Crystal, Method, Remark, Reaction energy (each species adsorbed separately) [eV]
reaction SiCl3N(C(CH3)(NCH3))(CH3)* → SiCl2N(C(CH3)(NCH3))(CH3)* + Cl* on Ni/Si-terminated NiSi(010) (axes b < a < c), r²SCAN+rVV10//rev-vdW-DF2, "not checked against measurements; a lower, chelated state may have been missed", -1.33